First-principles data

1. CsScSe2 (space group R3m): GGA-PBEsol (remark: without LO-TO splitting) highest optical phonon frequency at Γ 269 1/cm
2. cadmium tin arsenide CdSnAs2 (space group P-4m2): PET-OMAD-S (machine-learned potential) (remark: without LO-TO splitting) highest optical phonon frequency at Γ 221 1/cm
3. indium aluminum gallium selenide In2AlGaSe4 (space group P1), +1.6% biaxial strain in the (001) plane, other dimensions held: r²SCAN (remark: without LO-TO splitting) highest optical phonon frequency at Γ 376 1/cm
4. sodium scandium tungsten oxide NaScW2O8 (space group I-4): HSE (remark: without LO-TO splitting) highest optical phonon frequency at Γ 942 1/cm
5. intermetallic V4MoAl (space group P4/mmm): GGA-PBEsol (remark: without LO-TO splitting) highest optical phonon frequency at Γ 348 1/cm
6. Cu3Au-type Pt3Cd: GGA-PBEsol (remark: without LO-TO splitting) highest optical phonon frequency at Γ 195 1/cm
7. silver lead telluride Ag2PbTe3 (space group Imm2): GGA-PBEsol (remark: without LO-TO splitting) highest optical phonon frequency at Γ 148 1/cm
8. magnesium vanadium iodide MgVI4 (space group R-3m), +3.6% uniaxial strain along [11-20], other dimensions held: PET-OMat-S+D3(BJ) (machine-learned potential) (remark: without LO-TO splitting) highest optical phonon frequency at Γ 277 1/cm
9. Ag2AlBSe4 (space group I-4): GGA-PBEsol (remark: without LO-TO splitting) highest optical phonon frequency at Γ 544 1/cm
10. Sr2Cu (space group Pnnm), on the lattice of Sr2Au: r²SCAN (remark: without LO-TO splitting) highest optical phonon frequency at Γ 128 1/cm
11. CB4Cl6O (space group R3m), at 1.5 GPa: rVV10 (remark: without LO-TO splitting) highest optical phonon frequency at Γ 2118 1/cm
12. H2As2ZrO6 (space group P-3m1), on the lattice of H2P2ZrO6: LDA (remark: without LO-TO splitting) highest optical phonon frequency at Γ 2263 1/cm
13. In3Ga2P4Sb (space group Cm): HSE (remark: without LO-TO splitting) highest optical phonon frequency at Γ 360 1/cm
14. Ca4Cu2SbAsBi2 (space group Cm): GGA-PBEsol (remark: without LO-TO splitting) highest optical phonon frequency at Γ 242 1/cm
15. GaAlNAs (space group P-4m2): r²SCAN (remark: without LO-TO splitting) highest optical phonon frequency at Γ 565 1/cm
16. NbTa2Ge2Si4 (space group C222): MACE-MPA-0 (machine-learned potential) (remark: without LO-TO splitting) highest optical phonon frequency at Γ 363 1/cm
17. intermetallic Ti2RhPtGa2 (space group P-6m2), +0.8% biaxial strain in the (0001) plane: r²SCAN (remark: without LO-TO splitting) highest optical phonon frequency at Γ 302 1/cm
18. Lu2CCl2 (space group R-3m), at 4.5 GPa: optB88-vdW (remark: without LO-TO splitting) highest optical phonon frequency at Γ 570 1/cm
19. GaAl2B2N5 (space group R3m): r²SCAN (remark: without LO-TO splitting) highest optical phonon frequency at Γ 1199 1/cm
20. MAX-phase Zr2InN, +1.5% biaxial strain in the (0001) plane, other dimensions held: HSE (remark: without LO-TO splitting) highest optical phonon frequency at Γ 503 1/cm
21. MnSiO3 (space group R-3), +1.6% biaxial strain in the (0001) plane, other dimensions held: MACE-MPA-0 (machine-learned potential) (remark: without LO-TO splitting) highest optical phonon frequency at Γ 717 1/cm
22. ScO2 (space group C2/m), -1.5% uniaxial strain along [100]: r²SCAN (remark: without LO-TO splitting) highest optical phonon frequency at Γ 969 1/cm
23. Al5PAsSb3 (space group Imm2), at 2 GPa: r²SCAN (remark: without LO-TO splitting) highest optical phonon frequency at Γ 406 1/cm
24. YLu3Zr2P6 (space group Amm2), -0.75% biaxial strain in the (010) plane: r²SCAN (remark: without LO-TO splitting) highest optical phonon frequency at Γ 357 1/cm